First-principles data

formula & space group & theory & result \\
\hline
NaPbClF$_{2}$ & Cmcm & DFT (r2SCAN) & 6s orbital population per Pb atom (occupied states) 1.9; occupied Pb 6s band center relative to the valence band maximum -4.93 eV; 6p orbital population per Pb atom (occupied states) 0.8; occupied Pb 6p band center relative to the valence band maximum -2.90 eV; 3p orbital population per Cl atom (occupied states) 5.6; occupied Cl 3p band center relative to the valence band maximum -1.01 eV \\
La$_{4}$RhSn$_{8}$ & Pmm2 & DFT (r2SCAN) & 5d orbital population per La atom (occupied states) 2.2; normalized first moment of the occupied La 5d projected density of states about E$_{F}$ -1.86 eV; 4f orbital population per La atom (occupied states) 0.1; normalized first moment of the occupied La 4f projected density of states about E$_{F}$ -1.24 eV; 4d orbital population per Rh atom (occupied states) 8.5; normalized first moment of the occupied Rh 4d projected density of states about E$_{F}$ -2.41 eV \\
ScCo$_{4}$B$_{4}$ & P4$_{2}$/nmc & DFT (r2SCAN) & 3d orbital population per Sc atom (occupied states) 1.8; normalized first moment of the occupied Sc 3d projected density of states about E$_{F}$ -2.96 eV; 3d orbital population per Co atom (occupied states) 7.8; normalized first moment of the occupied Co 3d projected density of states about E$_{F}$ -2.56 eV; 2p orbital population per B atom (occupied states) 2.7; normalized first moment of the occupied B 2p projected density of states about E$_{F}$ -4.81 eV \\
švenekite (calcium dihydrogen arsenate) & - & DFT (r2SCAN) & 2p orbital population per O atom (occupied states) 5.0; occupied O 2p band center relative to the valence band maximum -2.23 eV \\
Fe$_{3}$Pt$_{12}$Zn & P4/mmm & DFT (r2SCAN) & 3d orbital population per Fe atom (occupied states) 6.4; normalized first moment of the occupied Fe 3d projected density of states about E$_{F}$ -4.14 eV; 5d orbital population per Pt atom (occupied states) 9.0; normalized first moment of the occupied Pt 5d projected density of states about E$_{F}$ -3.59 eV; 3d orbital population per Zn atom (occupied states) 10; normalized first moment of the occupied Zn 3d projected density of states about E$_{F}$ -7.11 eV \\
ScNiAs & Pnma & DFT (r2SCAN) & 3d orbital population per Sc atom (occupied states) 2.0; normalized first moment of the occupied Sc 3d projected density of states about E$_{F}$ -2.84 eV; 3d orbital population per Ni atom (occupied states) 8.9; normalized first moment of the occupied Ni 3d projected density of states about E$_{F}$ -2.24 eV; 4s orbital population per As atom (occupied states) 1.5; normalized first moment of the occupied As 4s projected density of states about E$_{F}$ -12.41 eV \\
SrPt$_{2}$SnBi & P2$_{1}$/m & r²SCAN+rVV10 & 5d orbital population per Pt atom (occupied states) 9.2; normalized first moment of the occupied Pt 5d projected density of states about E$_{F}$ -3.32 eV; 5s orbital population per Sn atom (occupied states) 1.5; normalized first moment of the occupied Sn 5s projected density of states about E$_{F}$ -7.93 eV; 5p orbital population per Sn atom (occupied states) 2.9; normalized first moment of the occupied Sn 5p projected density of states about E$_{F}$ -3.48 eV \\
Ba$_{3}$Rh$_{2}$Zn$_{4}$ & C2/m & DFT (r2SCAN) & 5p orbital population per Ba atom (occupied states) 6.0; normalized first moment of the occupied Ba 5p projected density of states about E$_{F}$ -13.89 eV; 4d orbital population per Rh atom (occupied states) 9.0; normalized first moment of the occupied Rh 4d projected density of states about E$_{F}$ -1.74 eV; 3d orbital population per Zn atom (occupied states) 10; normalized first moment of the occupied Zn 3d projected density of states about E$_{F}$ -7.25 eV \\
SrPd$_{2}$Au & R$\bar{3}$m & DFT (r2SCAN) & 4d orbital population per Pd atom (occupied states) 9.5; normalized first moment of the occupied Pd 4d projected density of states about E$_{F}$ -2.40 eV; 5d orbital population per Au atom (occupied states) 9.8; normalized first moment of the occupied Au 5d projected density of states about E$_{F}$ -4.41 eV \\
Na$_{2}$Pa$_{2}$HfSe$_{6}$ & C2/m & r²SCAN+rVV10 & 6d orbital population per Pa atom (occupied states) 2.6; 5f orbital population per Pa atom (occupied states) 1.8; normalized first moment of the occupied Pa 5f projected density of states about E$_{F}$ -1.19 eV; 5d orbital population per Hf atom (occupied states) 2.8; 4p orbital population per Se atom (occupied states) 4.5; normalized first moment of the occupied Se 4p projected density of states about E$_{F}$ -3.79 eV \\
Li$_{2}$Mn$_{5}$O$_{10}$ & P$\bar{1}$ & r²SCAN+U & 3d orbital population per Mn atom (occupied states) 4.9; occupied Mn 3d band center relative to the valence band maximum -4.43 eV; 2p orbital population per O atom (occupied states) 5.0; occupied O 2p band center relative to the valence band maximum -3.89 eV \\
Tl$_{2}$Mn(H$_{2}$P$_{2}$O$_{7}$)$_{2}$·2H$_{2}$O & P$\bar{1}$ & r²SCAN+U & 1s orbital population per H atom (occupied states) 0.4; occupied H 1s band center relative to the valence band maximum -8.44 eV; 3p orbital population per P atom (occupied states) 1.1; occupied P 3p band center relative to the valence band maximum -6.80 eV; 2p orbital population per O atom (occupied states) 5.0; occupied O 2p band center relative to the valence band maximum -4.47 eV \\
Zr$_{6}$FeAl$_{2}$ & P$\bar{6}$2m & DFT (r2SCAN) & 4d orbital population per Zr atom (occupied states) 3.1; normalized first moment of the occupied Zr 4d projected density of states about E$_{F}$ -1.47 eV; 3d orbital population per Fe atom (occupied states) 6.9; normalized first moment of the occupied Fe 3d projected density of states about E$_{F}$ -1.97 eV; 3p orbital population per Al atom (occupied states) 2.4; normalized first moment of the occupied Al 3p projected density of states about E$_{F}$ -1.95 eV \\
Ga$_{2}$SnCl$_{8}$ & C2/m & r²SCAN+rVV10 & 3p orbital population per Cl atom (occupied states) 5.4; occupied Cl 3p band center relative to the valence band maximum -2.12 eV \\
SrInF$_{5}$ & C2/c & DFT (r2SCAN) & 5s orbital population per In atom (occupied states) 0.4; occupied In 5s band center relative to the valence band maximum -3.89 eV; 5p orbital population per In atom (occupied states) 0.5; occupied In 5p band center relative to the valence band maximum -2.13 eV; 2p orbital population per F atom (occupied states) 5.7; occupied F 2p band center relative to the valence band maximum -1.05 eV \\
Na2Mn(CO3)(PO4) & P21/m & r²SCAN+U & 3d orbital population per Mn atom (occupied states) 4.9; occupied Mn 3d band center relative to the valence band maximum -3.80 eV; 2p orbital population per C atom (occupied states) 1.4; occupied C 2p band center relative to the valence band maximum -6.39 eV; 3p orbital population per P atom (occupied states) 1.0; occupied P 3p band center relative to the valence band maximum -6.02 eV \\
CsInO2 & I-42d & DFT (r2SCAN) & 2p orbital population per O atom (occupied states) 5.1; occupied O 2p band center relative to the valence band maximum -1.11 eV \\
silver titanyl phosphate & C2/c & DFT (r2SCAN) & 2p orbital population per O atom (occupied states) 5.0; occupied O 2p band center relative to the valence band maximum -4.03 eV \\
C$_{12}$H$_{14}$N$_{2}$O$_{4}$Zn & P$\bar{1}$ & r²SCAN+rVV10 & 2p orbital population per N atom (occupied states) 3.2; occupied N 2p band center relative to the valence band maximum -4.93 eV; 1s orbital population per H atom (occupied states) 0.6; occupied H 1s band center relative to the valence band maximum -5.65 eV; 3d orbital population per Zn atom (occupied states) 9.9; occupied Zn 3d band center relative to the valence band maximum -5.27 eV \\
Rb2Cu3InF12 & C2/m & DFT (r2SCAN) & 5p orbital population per In atom (occupied states) 0.5; normalized first moment of the occupied In 5p projected density of states about E$_{F}$ -5.19 eV; 2p orbital population per F atom (occupied states) 5.7; normalized first moment of the occupied F 2p projected density of states about E$_{F}$ -4.31 eV \\
Y$_{12}$Rh$_{6}$In & Im$\bar{3}$ & DFT (r2SCAN) & 4d orbital population per Y atom (occupied states) 1.9; normalized first moment of the occupied Y 4d projected density of states about E$_{F}$ -1.64 eV; 4d orbital population per Rh atom (occupied states) 8.4; normalized first moment of the occupied Rh 4d projected density of states about E$_{F}$ -2.55 eV; 5s orbital population per In atom (occupied states) 1.2; normalized first moment of the occupied In 5s projected density of states about E$_{F}$ -5.36 eV \\
TaOSCl$_{7}$ & Pnma & r²SCAN+rVV10 & 5d orbital population per Ta atom (occupied states) 2.8; occupied Ta 5d band center relative to the valence band maximum -2.92 eV; 2p orbital population per O atom (occupied states) 4.7; occupied O 2p band center relative to the valence band maximum -4.30 eV; 3p orbital population per S atom (occupied states) 2.4; occupied S 3p band center relative to the valence band maximum -5.48 eV \\
In$_{2}$Sn$_{2}$S$_{5}$ & C2/m & r²SCAN+rVV10 & 3p orbital population per S atom (occupied states) 4.6; occupied S 3p band center relative to the valence band maximum -3.79 eV \\
Ba4Pd5As5 & Cmcm & DFT (r2SCAN) & 4p orbital population per As atom (occupied states) 4.1; normalized first moment of the occupied As 4p projected density of states about E$_{F}$ -2.78 eV \\
Y$_{6}$FeSb$_{2}$ & P$\bar{6}$2m & r²SCAN+rVV10 & 5p orbital population per Sb atom (occupied states) 3.9; normalized first moment of the occupied Sb 5p projected density of states about E$_{F}$ -3.16 eV \\
La2CoGe3 & P6/mmm & DFT (r2SCAN) & 5d orbital population per La atom (occupied states) 2.1; normalized first moment of the occupied La 5d projected density of states about E$_{F}$ -2.35 eV; 4f orbital population per La atom (occupied states) 0.2; normalized first moment of the occupied La 4f projected density of states about E$_{F}$ -1.62 eV; 3d orbital population per Co atom (occupied states) 7.9; normalized first moment of the occupied Co 3d projected density of states about E$_{F}$ -1.85 eV \\
HfInBi$_{2}$ & R$\bar{3}$m & r²SCAN+rVV10 & 5d orbital population per Hf atom (occupied states) 3.1; normalized first moment of the occupied Hf 5d projected density of states about E$_{F}$ -1.99 eV; 5s orbital population per In atom (occupied states) 1.4; normalized first moment of the occupied In 5s projected density of states about E$_{F}$ -4.54 eV; 5p orbital population per In atom (occupied states) 1.6; normalized first moment of the occupied In 5p projected density of states about E$_{F}$ -3.14 eV \\
Ba$_{2}$GaNbO$_{6}$ & Fm$\bar{3}$m & DFT (r2SCAN) & 5p orbital population per Ba atom (occupied states) 5.9; occupied Ba 5p band center relative to the valence band maximum -10.05 eV; 4s orbital population per Ga atom (occupied states) 0.5; occupied Ga 4s band center relative to the valence band maximum -5.95 eV; 4p orbital population per Ga atom (occupied states) 0.8; occupied Ga 4p band center relative to the valence band maximum -3.72 eV \\
Na$_{4}$PaPu$_{3}$S$_{8}$ & R$\bar{3}$m & DFT (r2SCAN) & 3p orbital population per S atom (occupied states) 4.7; normalized first moment of the occupied S 3p projected density of states about E$_{F}$ -3.90 eV \\
RbIn$_{2}$NpBr$_{6}$ & R3 & r²SCAN+U & 4p orbital population per Rb atom (occupied states) 6.0; occupied Rb 4p band center relative to the valence band maximum -10.48 eV; 5s orbital population per In atom (occupied states) 1.9; occupied In 5s band center relative to the valence band maximum -2.52 eV; 5p orbital population per In atom (occupied states) 0.8; 6d orbital population per Np atom (occupied states) 1.7 \\
Ag$_{2}$B$_{2}$SeS$_{3}$ & C2 & DFT (r2SCAN) & 4d orbital population per Ag atom (occupied states) 9.9; occupied Ag 4d band center relative to the valence band maximum -3.38 eV; 2p orbital population per B atom (occupied states) 2.3; 4p orbital population per Se atom (occupied states) 4.4; occupied Se 4p band center relative to the valence band maximum -3.17 eV; 3p orbital population per S atom (occupied states) 4.4 \\
LiLa$_{3}$SnS$_{7}$ & P6$_{3}$ & DFT (r2SCAN) & 3p orbital population per S atom (occupied states) 4.7; occupied S 3p band center relative to the valence band maximum -1.85 eV \\